Calculated properties

BaSbF5 (space group Pbcm) | r2SCAN meta-GGA | phonon contribution to the Helmholtz free energy (T = 50 K): 40 meV/atom | phonon contribution to the Helmholtz free energy (T = 100 K): 36 meV/atom | phonon contribution to the Helmholtz free energy (T = 200 K): 18 meV/atom | phonon contribution to the Helmholtz free energy (T = 298 K): -9 meV/atom | phonon contribution to the Helmholtz free energy (T = 600 K): -134 meV/atom | phonon contribution to the Helmholtz free energy (T = 1000 K): -358 meV/atom